1. atomic Si adsorbed on Ru/Si-terminated CsCl-type RuSi(110): rev-vdW-DF2 shortest Si–Ru bond length between adsorbate and surface 2.34 Å, shortest bond between an Si atom of the adsorbate and an Si atom of the surface 2.81 Å